{"formula": "O4RhTa", "sg": "#13", "xc": "r²SCAN", "Rh 4d orbital occupancy per atom": 7.2, "rhodium 4d band centre (filled states only, valence band top at zero) [eV]": -2.56, "Ta 5d orbital occupancy per atom": 2.3, "tantalum 5d band centre (filled states only, valence band top at zero) [eV]": -5.51, "O 2p orbital occupancy per atom": 4.9, "oxygen 2p band centre (filled states only, valence band top at zero) [eV]": -4.59}
{"formula": "C6H4Cl2CuN2", "sg": "#14", "xc": "r2SCAN+rVV10", "H 1s orbital occupancy per atom": 0.7, "hydrogen 1s band centre (filled states only, valence band top at zero) [eV]": -6.37, "Cl 3p orbital occupancy per atom": 5.6, "chlorine 3p band centre (filled states only, valence band top at zero) [eV]": -2.33}
{"formula": "CuPt3Si4Y2", "sg": "#115", "xc": "r²SCAN", "Si 3p orbital occupancy per atom": 3.0, "occupied Si 3p band centre relative to EF [eV]": -4.12}
{"formula": "Ga2NiTa6", "sg": "#189", "xc": "r²SCAN", "Ta 5d orbital occupancy per atom": 4.0, "occupied Ta 5d band centre relative to EF [eV]": -2.19, "Ni 3d orbital occupancy per atom": 8.6, "occupied Ni 3d band centre relative to EF [eV]": -3.15, "Ga 4s orbital occupancy per atom": 1.1, "occupied Ga 4s band centre relative to EF [eV]": -7.30}